## alpha-quartz O2Si, C_Si-V_O complex, charge -1, spin 1/2, about C1 symmetry, nucleus: O with 1 C at 1.35 Å and 1 Si at 1.69 Å, 1.35 Å from the atom with the most spin
DD-PBE0 on HSE06 geometries results
a_iso(¹⁷O): -29.4 MHz
electron–nuclear dipolar coupling constant T for ¹⁷O (A∥ = A_iso + 2T): -18.1 MHz
¹⁷O CQ: -9.40 MHz
net unpaired spin inside the atomic Voronoi polyhedron: 0.091 electrons